DFT results

Compound; System; Method; Remark; Quadrupole coupling C_Q of ¹¹⁵In [MHz]
non-crystalline InGaZnO4; "In atom (bonded to 5 O and 1 H; to 6 O without the defect; 2.16 Å from the defect) at an O vacancy holding two H (charge +2; as one H on metal and a hydroxyl; the missing O was bonded to 3 In and 1 Zn; nearest metals Zn at 1.7 Å, In at 2.2 Å, In at 2.3 Å, In at 2.5 Å and Zn at 3.0 Å)"; LAK on r²SCAN geometries; "such values missed their lab check, which had only other elements; a learned potential made the glass"; -197